DFT results

P42/nmc-phase Hf0.5Zr0.5O2 (tetragonal) (clamped to the polar phase's (011) plane at -1% biaxial strain, in its own lowest orientation, one quasi-random Hf16Zr16O64 cell) was studied in DFT-LDA (remark: the same calculation in r2SCAN+rVV10 missed its lab check), where its energy difference from the polar Pca2_1 film, E − E_film(Pca2_1) equals 37.1 meV per formula unit.